{"formula": "Rh3Ir5 intermetallic", "sg": "P4/mmm", "xc": "r²SCAN", "formation energy per atom [eV per atom]": 0.0}
{"formula": "RbCuVTe3", "sg": "P21/m", "xc": "r2SCAN+rVV10", "formation energy per atom [eV per atom]": -0.6}
{"formula": "rubidium scandium sulfide (RbSc5S8)", "sg": "C2/m", "xc": "r²SCAN", "formation energy per atom [eV per atom]": -2.2}
{"formula": "palladium technetium bromide (PdTcBr6)", "sg": "C2/m", "xc": "r2SCAN+rVV10", "formation energy per atom [eV per atom]": -0.5}
{"formula": "LaAu9In2 intermetallic", "sg": "R-3m", "xc": "r²SCAN", "formation energy per atom [eV per atom]": -0.3}
{"formula": "cesium calcium cadmium iodide (Cs2CaCdI6)", "sg": "P-3m1", "xc": "r2SCAN+rVV10", "formation energy per atom [eV per atom]": -1.5}
{"formula": "Hf2ZrRu intermetallic", "sg": "P4/mmm", "xc": "r²SCAN", "formation energy per atom [eV per atom]": -0.4}
{"formula": "cobalt vanadium oxide (CoV2O6)", "sg": "Amm2", "xc": "r2SCAN+U", "formation energy per atom [eV per atom]": -2.0}
{"formula": "BaCa2MnSe4", "sg": "Cmcm", "xc": "r2SCAN+rVV10", "formation energy per atom [eV per atom]": -2.0}
{"formula": "MgIn2 intermetallic", "sg": "Cmcm", "xc": "r²SCAN", "formation energy per atom [eV per atom]": -0.1}
{"formula": "RhGeSbO6", "sg": "P-31c", "xc": "r²SCAN", "formation energy per atom [eV per atom]": -1.4}
{"formula": "MgXe2", "sg": "P4/nmm", "xc": "r2SCAN+rVV10", "formation energy per atom [eV per atom]": 0.2}
{"formula": "MgCo3(P2O7)2", "sg": "P21/c", "xc": "r2SCAN+U", "formation energy per atom [eV per atom]": -2.3}
{"formula": "Sc2Pt4Ga3 intermetallic", "sg": "C2/m", "xc": "r²SCAN", "formation energy per atom [eV per atom]": -1.0}
{"formula": "Cs3H2Br", "sg": "P-3m1", "xc": "r2SCAN+rVV10", "formation energy per atom [eV per atom]": -0.9}
{"formula": "La2Pd4AuGa3 intermetallic", "sg": "P-4m2", "xc": "r²SCAN", "formation energy per atom [eV per atom]": -0.8}